Simulation summary

At the MS-B86bl level, Mn2Fe2N in P4/mmm shows a mean density of states in a window of roughly ±0.4 eV centred on EF of 0.592 states/eV per atom, a DOS spin polarization near EF of -33.68 %, a maximum spin magnetic moment on a single atom of 3.203 μ_B and an energy of mixing ΔE_mix (reference states: Mn4N and Fe4N, both in space group Pm-3m) of -60.66 meV atom⁻¹. At the r2SCAN+rVV10 level, rhombohedral FeVO3 in R3c shows a mean density of states in a window of roughly ±0.4 eV centred on EF of 0.700 states/eV per atom, a DOS spin polarization near EF of 16.26 %, a maximum spin magnetic moment on a single atom of 3.789 μ_B and an energy of mixing ΔE_mix (reference states: Fe2O3 and V2O3, both in space group R-3c) of 4.450 meV atom⁻¹. According to MN15-L, trigonal Ti5ZrN6 in P-3m1 has a mean density of states in a window of roughly ±0.4 eV centred on EF of 0.350 states/eV per atom. At the HSE level, tetragonal RhTa5 in P4/mmm shows a mean density of states in a window of roughly ±0.4 eV centred on EF of 0.645 states/eV per atom. According to GGA-PBEsol, Ba3SrCo2Pd2N2 in Fmmm has a mean density of states in a window of roughly ±0.4 eV centred on EF of 0.486 states/eV per atom, an arithmetic mean of the Voigt and Reuss shear moduli of 31.65 GPa, a polycrystalline Young's modulus (Hill) of 82.69 GPa, a maximum zone-centre vibrational frequency of the computational cell of 865.1 1/cm, a polycrystalline Poisson's ratio ν (Hill average) of 0.306 and an isotropic aggregate VP of 4.127 km/s. At the WC level, tetragonal PtPd2V in P4/mmm shows a mean density of states in a window of roughly ±0.4 eV centred on EF of 1.028 states/eV per atom, a DOS spin polarization near EF of 71.70 % and a maximum spin magnetic moment on a single atom of 1.327 μ_B. At the HSEsol level, orthorhombic RhCoIr2Ba2B4 in C222 shows a mean density of states in a window of roughly ±0.4 eV centred on EF of 0.171 states/eV per atom, an arithmetic mean of the Voigt and Reuss shear moduli of 66.61 GPa, a polycrystalline Young's modulus (Hill) of 166.0 GPa, a maximum zone-centre vibrational frequency of the computational cell of 774.4 1/cm, an energy of mixing ΔE_mix (reference states: BaIrRhB2 and BaIrCoB2, both in space group I-4m2) of 1.821 meV atom⁻¹ and a polycrystalline Poisson's ratio ν (Hill average) of 0.246. At the GGA-PBEsol level, tetragonal NiFe2Hf3 in P4/mmm shows a mean density of states in a window of roughly ±0.4 eV centred on EF of 0.791 states/eV per atom.